Computed values

formula & symmetry & method & enthalpy of mixing ΔH_mix from the F-43m end members GaSb and GaBi [meV atom⁻¹] \\
\hline
BiGa2Sb & P-4m2 & RPA@r2SCAN & 5.020 \\